AgHg2PO4 in Pbam | r2SCAN | density: 8.02 g/cm³ | energy above competing phases: -28 meV/atom | cohesive energy: 3.63 eV/atom
samarium rhodium sulfide SmRhS3 in Pnma, orthorhombic | HSE06+D3 | density: 6.60 g/cm³ | energy above competing phases: -13 meV/atom
braggite PdPt3S4 | HSE06 | volume: 17.0 Å³/atom
ZnGa2SiAs4(211) in I-42m, tetragonal | r2SCAN | surface energy: 0.82 J/m2
intermetallic Ta4Pt5Ga4 in P-43m, cubic | r2SCAN | calculated band gap: 0.00 eV
potassium dysprosium sulfide KDyS2 in R-3m, rhombohedral | r2SCAN | density: 4.28 g/cm³ | energy above competing phases: -209 meV/atom
NiPtS2Br2 in R-3m | r2SCAN+rVV10 (remark: the magnetic order is undecided) | largest atomic moment: 1.52 μB | magnetisation: 0.18 T | lead of parallel spins over the best other order: 0.0 meV per magnetic atom
Hf2Zr2C3Cl2 in R-3m, rhombohedral | r2SCAN+D4 | volume: 15.7 Å³/atom